crystal	space group	functional	CBM effective mass [m_e]
YMoN2	P-1	r2SCAN, without spin-orbit coupling, over all directions	0.99
orthorhombic Bi5Nb3O15	Pnc2	HSE06 with spin-orbit coupling where it matters	0.86
trigonal GeIBr	P-3m1	r2SCAN, without spin-orbit coupling	0.38
B20 RuGe	P213	r2SCAN, without spin-orbit coupling, over all directions	2.00